Crystal & Symmetry & Case & Functional & Remark & Electronic density of states near the Fermi level (within about 0.4 eV) [states/eV per atom] \\
\hline
ordered Hf$_{0.5}$Zr$_{0.5}$TaGe & #107 & - & DFT (r2SCAN) & - & 0.439 \\
BaCuGa3 & I4mm & neutral O interstitial, 25-atom cell & DFT-PBEsol & - & 0.430 \\
Co1 Hf12 N4 Zn11 & #160 & - & hybrid DFT (HSE06) & doubtful: the average over energy may be far from the value at the Fermi level itself, and can even change the other way & 0.444 \\
hexagonal tungsten mononitride & #187 & $\mathrm{As_{W}}$ defect, substituted fraction x = 1/18 & DFT-PBEsol & - & 0.487 \\